Calculated properties

compound  space group  functional  result
Ti5AlSb3  P6_3/mcm  DFT (r2SCAN)  number of electrons in occupied 3d states per Ti atom 3.1; normalized first moment of the occupied Ti 3d projected density of states about E_F -1.77 eV; number of electrons in occupied 3p states per Al atom 2.3; normalized first moment of the occupied Al 3p projected density of states about E_F -3.35 eV; number of electrons in occupied 5s states per Sb atom 1.5; normalized first moment of the occupied Sb 5s projected density of states about E_F -10.56 eV
Na2MnAuBr6  P1  r2SCAN+U+rVV10  number of electrons in occupied 3d states per Mn atom 5.2; barycentre of the filled part of the Mn 3d band referenced to the valence band edge E_v -3.91 eV; number of electrons in occupied 5d states per Au atom 9.6; barycentre of the filled part of the Au 5d band referenced to the valence band edge E_v -2.19 eV; number of electrons in occupied 4p states per Br atom 5.5; barycentre of the filled part of the Br 4p band referenced to the valence band edge E_v -2.09 eV
LaMgIr2Ge2  P-3m1  DFT (r2SCAN)  number of electrons in occupied 4s states per Ge atom 1.4; normalized first moment of the occupied Ge 4s projected density of states about E_F -9.45 eV; number of electrons in occupied 4p states per Ge atom 3.0; normalized first moment of the occupied Ge 4p projected density of states about E_F -3.84 eV
Sr2Pd3SnGe4  P-4m2  DFT (r2SCAN)  number of electrons in occupied 4d states per Pd atom 9.3; normalized first moment of the occupied Pd 4d projected density of states about E_F -3.40 eV; number of electrons in occupied 5s states per Sn atom 1.3; normalized first moment of the occupied Sn 5s projected density of states about E_F -7.95 eV; number of electrons in occupied 5p states per Sn atom 2.6; normalized first moment of the occupied Sn 5p projected density of states about E_F -4.03 eV
RhPdZnAl  P4mm  DFT (r2SCAN)  number of electrons in occupied 3p states per Al atom 2.2; normalized first moment of the occupied Al 3p projected density of states about E_F -4.51 eV
CsRb2TiF7  P4/mbm  DFT (r2SCAN)  number of electrons in occupied 2p states per F atom 5.6; barycentre of the filled part of the F 2p band referenced to the valence band edge E_v -2.98 eV
ZrCoIrGa  F-43m  DFT (r2SCAN)  number of electrons in occupied 4s states per Ga atom 1.2; normalized first moment of the occupied Ga 4s projected density of states about E_F -7.54 eV; number of electrons in occupied 4p states per Ga atom 2.5; normalized first moment of the occupied Ga 4p projected density of states about E_F -3.67 eV
La2Pd5Ga5  Pmmm  DFT (r2SCAN)  number of electrons in occupied 5d states per La atom 2.0; normalized first moment of the occupied La 5d projected density of states about E_F -2.43 eV; number of electrons in occupied 4f states per La atom 0.2; normalized first moment of the occupied La 4f projected density of states about E_F -2.12 eV; number of electrons in occupied 4d states per Pd atom 9.2; normalized first moment of the occupied Pd 4d projected density of states about E_F -3.24 eV
La3Ni7Cu2  R-3m  DFT (r2SCAN)  number of electrons in occupied 3d states per Cu atom 9.7; normalized first moment of the occupied Cu 3d projected density of states about E_F -3.31 eV
NiPS  P2_1/c  DFT (r2SCAN)  number of electrons in occupied 3d states per Ni atom 8.7; normalized first moment of the occupied Ni 3d projected density of states about E_F -3.27 eV; number of electrons in occupied 3p states per P atom 3.4; normalized first moment of the occupied P 3p projected density of states about E_F -4.78 eV; number of electrons in occupied 3p states per S atom 4.5; normalized first moment of the occupied S 3p projected density of states about E_F -5.07 eV
Ca2SeS  P4/nmm  DFT (r2SCAN)  number of electrons in occupied 4p states per Se atom 5.4; barycentre of the filled part of the Se 4p band referenced to the valence band edge E_v -1.44 eV; number of electrons in occupied 3p states per S atom 5.4; barycentre of the filled part of the S 3p band referenced to the valence band edge E_v -1.66 eV
SrMgAlSn2  I-4m2  DFT (r2SCAN)  number of electrons in occupied 3p states per Al atom 2.4; normalized first moment of the occupied Al 3p projected density of states about E_F -3.60 eV; number of electrons in occupied 5s states per Sn atom 1.6; normalized first moment of the occupied Sn 5s projected density of states about E_F -7.41 eV; number of electrons in occupied 5p states per Sn atom 3.5; normalized first moment of the occupied Sn 5p projected density of states about E_F -2.60 eV
Y2Ag3In  Fmmm  DFT (r2SCAN)  number of electrons in occupied 4d states per Y atom 2.1; normalized first moment of the occupied Y 4d projected density of states about E_F -1.99 eV; number of electrons in occupied 4d states per Ag atom 9.8; normalized first moment of the occupied Ag 4d projected density of states about E_F -4.97 eV; number of electrons in occupied 5s states per In atom 1.3; normalized first moment of the occupied In 5s projected density of states about E_F -5.89 eV
Cr2B  C2/m  DFT (r2SCAN)  number of electrons in occupied 3d states per Cr atom 5.1; normalized first moment of the occupied Cr 3d projected density of states about E_F -2.53 eV; number of electrons in occupied 2p states per B atom 2.6; normalized first moment of the occupied B 2p projected density of states about E_F -4.63 eV
Nb2Fe3Ge  P6_3/mmc  DFT (r2SCAN)  number of electrons in occupied 4p states per Ge atom 3.2; normalized first moment of the occupied Ge 4p projected density of states about E_F -4.12 eV
Zr2Cu  I4/mmm  DFT (r2SCAN)  number of electrons in occupied 4d states per Zr atom 3.2; normalized first moment of the occupied Zr 4d projected density of states about E_F -1.71 eV; number of electrons in occupied 3d states per Cu atom 9.7; normalized first moment of the occupied Cu 3d projected density of states about E_F -3.49 eV
PaOSeCl  R3m  r2SCAN+rVV10  number of electrons in occupied 6d states per Pa atom 2.0; barycentre of the filled part of the Pa 6d band referenced to the valence band edge E_v -4.01 eV; number of electrons in occupied 5f states per Pa atom 1.6; barycentre of the filled part of the Pa 5f band referenced to the valence band edge E_v -2.15 eV; number of electrons in occupied 2p states per O atom 4.5; barycentre of the filled part of the O 2p band referenced to the valence band edge E_v -4.34 eV
Rb3Pu3SnTe8  R-3m  r2SCAN+rVV10  number of electrons in occupied 4p states per Rb atom 6.0; normalized first moment of the occupied Rb 4p projected density of states about E_F -11.45 eV; number of electrons in occupied 6d states per Pu atom 2.1; number of electrons in occupied 5f states per Pu atom 5.2; normalized first moment of the occupied Pu 5f projected density of states about E_F -1.04 eV; number of electrons in occupied 5s states per Sn atom 1.5
EuZn5  P6/mmm  DFT (r2SCAN)  number of electrons in occupied 5d states per Eu atom 2.7; normalized first moment of the occupied Eu 5d projected density of states about E_F -2.52 eV; number of electrons in occupied 4f states per Eu atom 6.8; normalized first moment of the occupied Eu 4f projected density of states about E_F -0.34 eV; number of electrons in occupied 3d states per Zn atom 10; normalized first moment of the occupied Zn 3d projected density of states about E_F -7.58 eV
AgPdPtF6  P42nm  DFT (r2SCAN)  number of electrons in occupied 4d states per Ag atom 9.9; barycentre of the filled part of the Ag 4d band referenced to the valence band edge E_v -2.11 eV; number of electrons in occupied 4d states per Pd atom 8.8; barycentre of the filled part of the Pd 4d band referenced to the valence band edge E_v -1.57 eV; number of electrons in occupied 5d states per Pt atom 7.6; barycentre of the filled part of the Pt 5d band referenced to the valence band edge E_v -4.61 eV
Sc14MgZr  Amm2  DFT (r2SCAN)  number of electrons in occupied 3d states per Sc atom 1.9; normalized first moment of the occupied Sc 3d projected density of states about E_F -0.87 eV; number of electrons in occupied 4d states per Zr atom 3.3; normalized first moment of the occupied Zr 4d projected density of states about E_F -0.95 eV
Pb6As2PI3  C2/m  r2SCAN+rVV10  number of electrons in occupied 6s states per Pb atom 1.9; normalized first moment of the occupied Pb 6s projected density of states about E_F -8.28 eV; number of electrons in occupied 6p states per Pb atom 1.7; number of electrons in occupied 4s states per As atom 1.6; normalized first moment of the occupied As 4s projected density of states about E_F -10.81 eV; number of electrons in occupied 4p states per As atom 3.8
Sr2Mg3Pd2  C2/m  DFT (r2SCAN)  number of electrons in occupied 4d states per Pd atom 9.7; normalized first moment of the occupied Pd 4d projected density of states about E_F -2.97 eV
Ba3SrZn2  P4mm  r2SCAN+rVV10  number of electrons in occupied 5p states per Ba atom 6.0; normalized first moment of the occupied Ba 5p projected density of states about E_F -14.29 eV; number of electrons in occupied 3d states per Zn atom 10; normalized first moment of the occupied Zn 3d projected density of states about E_F -7.12 eV